Calculated properties

With RPBE on r2SCAN geometries, we obtain for Fe dissolved in cubic ruthenium monosilicide in Pm-3m, no. 221 (chemical potentials bounded by the elemental phases or spontaneous vacancy formation, competing compounds not considered) (remark: the same calculation in r2SCAN missed its lab check; this route is in doubt) a Q (V_Ru mechanism, equilibrium, Ru-rich, from the most stable site) of 4.59 eV and an equilibrium activation energy Q for diffusion via Ru vacancies in the Si-rich limit, measured from its lowest-energy site of 4.12 eV.